First-principles data

1. Mg2CdZnO4 (R-3m), +2% uniaxial strain along [0001]: PBEsol energy relative to the unstrained cell 2.974 meV/atom, uniaxial stress, positive in tension 4.961 GPa
2. Cd2Zn3S2Te3 (R3m, no. 160), +2.4% equibiaxial strain in (0001): Stillinger-Weber (force field) energy relative to the unstrained cell 10.34 meV/atom, mean in-plane stress, positive in tension 2.446 GPa
3. tellurobismuthite (dibismuth tritelluride), [1-100] axis strained uniaxially by -1.2%: r²SCAN+D3(BJ) energy relative to the unstrained cell 0.803 meV/atom, uniaxial stress, positive in tension -0.610 GPa
4. monoclinic H2CdO2, +1% equibiaxial strain in (001): SevenNet-l3i5 (machine-learned potential) energy relative to the unstrained cell 0.423 meV/atom, mean in-plane stress, positive in tension 0.641 GPa
5. SrCaBi4O8 (Cm, no. 8), +1.2% equibiaxial strain in (100): rVV10 energy relative to the unstrained cell 1.309 meV/atom, mean in-plane stress, positive in tension 0.974 GPa
6. ordered In0.5Ga0.5N (R3m, no. 160), +1% equibiaxial strain in (0001): GFN1-xTB (tight binding) energy relative to the unstrained cell 1.535 meV/atom, mean in-plane stress, positive in tension 1.594 GPa
7. L12-ordered Au3Cu, [111] axis strained by -4.5%, remaining dimensions unchanged: r2SCAN energy relative to the unstrained cell 22.57 meV/atom, uniaxial stress, positive in tension -11.26 GPa
8. ordered Cd0.6Hg0.4S (R3m, no. 160), [0001] axis strained uniaxially by -3%: PBEsol+D3 energy relative to the unstrained cell 3.762 meV/atom, uniaxial stress, positive in tension -1.585 GPa
9. Sr4Sb2O (I4mm, no. 107), +2.4% (001) biaxial strain, out-of-plane dimension fixed: TM (remark: doubtful) energy relative to the unstrained cell 11.63 meV/atom, mean in-plane stress, positive in tension 2.458 GPa
10. KNa2POS3 (Cm, no. 8), +1.5% equibiaxial strain in (001): MACE-MPA-0 (machine-learned potential) energy relative to the unstrained cell 0.872 meV/atom, mean in-plane stress, positive in tension 0.394 GPa
11. Si4C3Ge (I-42m), +1% uniaxial strain along [110]: PBEsol energy relative to the unstrained cell 1.164 meV/atom, uniaxial stress, positive in tension 3.057 GPa
12. kesterite Cu2ZnGeS4 (I-4), +3% biaxial strain in the (100) plane: PET-OMAD-S+D3(BJ) (machine-learned potential) energy relative to the unstrained cell 8.440 meV/atom, mean in-plane stress, positive in tension 2.574 GPa